Calculated properties

formula, symmetry, method, imaginary dielectric function ε_2 (interband only) at 3 eV, imaginary dielectric function ε_2 (interband only) at 5 eV
cobalt nickel nitride Co₃NiN, Pm3̄m, r2SCAN meta-GGA, 12, 8.6
Zr₃Te₄S₂, P3m1, r2SCAN+rVV10, 5.1, 10